Calculations on I4/mcm W5Si3(100) with a Pm-3m Ni3Ge(100) overlayer with r2SCAN+rVV10 yield an interface separation energy of 5.14 J/m2, a shortest nearest-neighbor distance across the interface of 2.17 Å and a work function of Ni3Ge minus that of W5Si3 of 0.673 eV. Calculations on amorphous Al0.5B0.5O0.6N0.6 on GaN with dielectric-dependent PBE0 (remark: a learned potential made the glass) yield a calculated electronic band gap of the insulating layer of 5.81 eV. Calculations on F-43m InAs(111)A with a R3m MoS2(0001) overlayer with r2SCAN+rVV10 yield an interface separation energy of 0.361 J/m2, a shortest nearest-neighbor distance across the interface of 3.20 Å and an interfacial dipole of 0.511 eV. Calculations on P-4m2 AlGaAs2(100) [zincblende (110)] covered by I4/mmm Bi2O2Se(103) with r2SCAN+rVV10 with HSE06 band edges yield a valence-band edge of Bi2O2Se above that of AlGaAs2 of -0.675 eV and a conduction-band edge of Bi2O2Se above that of AlGaAs2 of -1.48 eV. Calculations on I-43d Bi4Si3O12(100) with an Im-3m W(100) overlayer with r2SCAN+rVV10 (remark: this method failed a lab check: work of separation) yield an interface separation energy of 2.46 J/m2. With r2SCAN with hybrid band edges, we obtain for the 4H-SiC–La0.7Zr0.3ON0.43 interface (remark: a learned potential made the glass; this method failed a lab check: barrier for electrons) a conduction-band edge of La0.7Zr0.3ON0.43 above that of 4H-SiC of 0.125 eV. With r2SCAN+rVV10 with HSE06 band edges, we obtain for P63mc AlN(10-10) on P2/c MgWO4(010) a valence-band edge of AlN above that of MgWO4 of 2.40 eV and a conduction-band edge of AlN above that of MgWO4 of 3.23 eV. With r2SCAN+rVV10, we obtain for Fd-3m Si(110) with a P3121 Se(10-10) overlayer, coincidence cell 2 an interface separation energy of 1.48 J/m2, a shortest nearest-neighbor distance across the interface of 2.23 Å and an interfacial dipole of -0.306 eV. With r2SCAN+rVV10, we obtain for Pmc21 InGaN2(100) [wurtzite (11-20)] with a Fm-3m Ac(100) overlayer a shortest nearest-neighbor distance across the interface of 2.35 Å and an interfacial dipole of -1.49 eV. With r2SCAN+rVV10, we obtain for P6/mmm LaGa2(10-12) on P213 CoSi(100) an interface separation energy of 2.66 J/m2, a shortest nearest-neighbor distance across the interface of 2.55 Å and a work function of LaGa2 minus that of CoSi of -1.98 eV. Calculations on tetragonal CaZr2Ir2 (I4/mmm) with r2SCAN yield an epitaxial strain on diamond(001) (best symmetry-preserving lattice match) of 11.6 %, a minimum matching area A_min on diamond(001) for a misfit tolerance of 2% of 82 Å², an in-plane strain for the best simple symmetry-conserving match to (001)-oriented diamond of 11.6 % and a misfit strain for the best simple match to diamond(001) of 11.6 %. Calculations on monoclinic La2CrO6 (C2/c) with r2SCAN+rVV10 yield a rigidity modulus of 39 GPa and a Young's modulus E of 106 GPa. With r2SCAN+rVV10, we obtain for Im-3m Nb(110) with a Fm-3m Rh(110) overlayer, coincidence cell 2 an interface separation energy of 5.78 J/m2, a shortest nearest-neighbor distance across the interface of 2.55 Å and a work function of Rh minus that of Nb of -0.156 eV. Calculations on a Pnma IrSi(010) contact on P4/nmm LaOF(100) with r2SCAN+rVV10 with HSE06 band edges (remark: this method failed a lab check: a barrier's change between two metals on one substrate) yield an n-type barrier height of 2.73 eV and a p-type barrier height of 3.67 eV. Calculations on the MoSe2 monolayer/Sn(100) interface with r2SCAN+rVV10 yield an ideal work of separation (unrelaxed) of 0.412 J/m2, a vertical separation dz at the interface of 3.30 Å, a contact work function of 4.21 eV and a change in vacuum level upon adsorption of the 2D material of 0.302 eV. Calculations on P21/c La2SiO5(10-1) with a Pnma TiSi(110) overlayer with r2SCAN+rVV10 (remark: this method failed a lab check: work of separation) yield an interface separation energy of 1.38 J/m2.